First-principles data

Task: estimate the r²SCAN ΔSCF on r²SCAN+rVV10 geometries result for an N atom (bonded to 2 C and Hf; one of 2 alike) of intact adsorbed Hf(NEtMe)4 on bare Si(100), with buckled dimers (p(2×2)) (coverage 0.42 per nm²) (remark: its lab check passed, but had no case like this).
Answer: EB(N 1s) (adsorbate-free surface E_vac = 0, calibrated to one experimental line) 402.98 eV

Task: estimate the rev-vdW-DF2//r²SCAN+rVV10 result for the etch step HCl(g) → Cl (on 3 Pd) + H (on 3 Pd) (HCl breaking its H-Cl bond) on clean Pd(111) surface (A = 1.05 nm² per surface cell) (remark: not checked against measurements; its electronic state is in doubt).
Answer: E_ads before reaction (negative = bound) -0.37 eV and ΔE_rxn (separated reactants → product) -1.33 eV